First-principles data

Calculations on a Ga atom (bonded to 4 O; 3.31 Å from the defect) at an O vacancy holding one H (charge -1; as H on metal; the missing O was bonded to 2 Ga and 2 Zn; nearest metals Ga at 1.8 Å, Zn at 2.2 Å, Ga at 2.4 Å, Zn at 3.3 Å and Ga at 3.6 Å) in amorphous In-Ga-Zn oxide (In:Ga:Zn = 1:3:2) with HSE06 on r²SCAN geometries (remark: such values missed their lab check; a learned potential made the glass; metals trap two of the electrons, and in HSE06 such forms are almost never as stable as charge +1) yield a quadrupole coupling C_Q of ⁷¹Ga of -20.6 MHz.

With r²SCAN, we obtain for a Ga atom (neighbours O at 1.82, 1.83 and 1.86 Å; H at 1.64 Å; nearest metal Ga at 3.01 Å; 1.64 Å from the defect) at an O vacancy holding two H (charge +2; as one H on metal and a hydroxyl; the missing O was bonded to 1 In and 2 Ga; nearest metals Ga at 1.9 Å, In at 1.9 Å, Ga at 3.1 Å, Ga at 3.2 Å and Ga at 3.6 Å) in amorphous In-Ga-Zn oxide (In:Ga:Zn = 2:3:1) (remark: such values missed their lab check; a learned potential made the glass; includes a lasting rearrangement of the glass) a quadrupole coupling C_Q of ⁷¹Ga of 11.8 MHz and a field-gradient asymmetry η of 0.23.